monoclinic SmZrF7 in P21 by PBE0 (remark: 4f moments left out) => net moment 0.0 μB per atom
cubic Sc4Ir7Si6 in Im-3m by PBEsol => volume 15 Å³ per atom
Na2NiTiO4 in P2/m by r²SCAN+U => theoretical band gap 2.2 eV
LiMgGeSe3 in P-31m by HSEsol => net moment 0.0 μB per atom